DFT results

| crystal | system | method | remark | Ti 2p3/2 core-level shift excluding final-state screening, relative to the same line of the substrate [eV] |
|---|---|---|---|---|
| clean rutile-TiO2(110) slab | surface Ti atom (bonded to 5 O, and to O of the adsorbate; 1.3 Å below the adsorbate-free surface's top heavy atom; one of 2 alike) beside reacted acetic acid (split into C2H3O2 (on Ti) and H (on O)), coverage 0.87 per nm² | r²SCAN ΔSCF on r²SCAN+rVV10 geometries | other products may be lower; less sure for a transition metal in a compound | 0.19 |